Computed values

RuNiGeSi [P21], (001) surface, 13.9 Å film; PBEsol; avg. NN distance rNN: 2.363 Å; geometric slab thickness excluding atomic radii: 13.04 Å; minimum nearest-neighbour distance: 2.286 Å
CuS2 [Pa-3], (001) surface, 8.6 Å film; PBEsol; avg. NN distance rNN: 2.151 Å; geometric slab thickness excluding atomic radii: 6.970 Å; minimum nearest-neighbour distance: 2.044 Å
ZnSiSb2 [R3m], (11-20) slab, 8.5 Å thin film; PBEsol; avg. NN distance rNN: 2.553 Å; geometric slab thickness excluding atomic radii: 7.531 Å; minimum nearest-neighbour distance: 2.482 Å
SrN2 [I4/mmm], (100) surface, 13.5 Å film; PBE; avg. NN distance rNN: 1.678 Å; geometric slab thickness excluding atomic radii: 11.62 Å; minimum nearest-neighbour distance: 1.204 Å
zinc-blende GaSb [F-43m], (110) surface, 10.7 Å film; LDA; avg. NN distance rNN: 2.612 Å; geometric slab thickness excluding atomic radii: 9.089 Å; minimum nearest-neighbour distance: 2.595 Å
rock-salt AlAs [Fm-3m], (001) surface, 10.6 Å film; PBE; avg. NN distance rNN: 2.564 Å; geometric slab thickness excluding atomic radii: 8.275 Å; minimum nearest-neighbour distance: 2.540 Å
MnPd2Li [Fm-3m], (110) slab, 4.3 Å thin film; PBEsol; avg. NN distance rNN: 2.598 Å; geometric slab thickness excluding atomic radii: 2.857 Å; minimum nearest-neighbour distance: 2.563 Å
Al2NP [R3m], (11-20) surface, 5.2 Å film; PBE; avg. NN distance rNN: 1.978 Å; geometric slab thickness excluding atomic radii: 4.338 Å; minimum nearest-neighbour distance: 1.816 Å
IrNiSi2 [Pmc21], (010) slab, 6.0 Å thin film; PBE; avg. NN distance rNN: 2.300 Å; geometric slab thickness excluding atomic radii: 4.850 Å; minimum nearest-neighbour distance: 2.298 Å
TiPtSi2 [Pmc21], (010) slab, 13.3 Å thin film; PBE; avg. NN distance rNN: 2.494 Å; geometric slab thickness excluding atomic radii: 11.84 Å; minimum nearest-neighbour distance: 2.404 Å
GeBi2Te4 [R3m], ultrathin sheet, 2-layer stack; rev-vdW-DF2; avg. NN distance rNN: 3.034 Å; z_max − z_min of the atomic positions: 25.31 Å; mean interlayer distance: 14.05 Å
Sr2NF [R-3m], (11-20) surface, 3.8 Å film; PBE; avg. NN distance rNN: 2.351 Å; geometric slab thickness excluding atomic radii: 1.744 Å; minimum nearest-neighbour distance: 2.335 Å
NbWS4 [Pmma], ultrathin sheet, 2-layer stack; r2SCAN+D3(BJ); avg. NN distance rNN: 2.417 Å; z_max − z_min of the atomic positions: 9.247 Å; mean interlayer distance: 6.120 Å
MoCrSi2 [P21], (001) slab, 14.1 Å thin film; PBEsol (remark: doubtful); avg. NN distance rNN: 2.379 Å; geometric slab thickness excluding atomic radii: 12.37 Å; minimum nearest-neighbour distance: 2.318 Å
SnGe2S3 [P3m1], (11-20) slab, 7.7 Å thin film; PBEsol; avg. NN distance rNN: 2.475 Å; geometric slab thickness excluding atomic radii: 6.279 Å; minimum nearest-neighbour distance: 2.421 Å
TiGe2O6 [C2/c], (001) slab, 10.5 Å thin film; PBEsol; avg. NN distance rNN: 1.784 Å; geometric slab thickness excluding atomic radii: 10.02 Å; minimum nearest-neighbour distance: 1.735 Å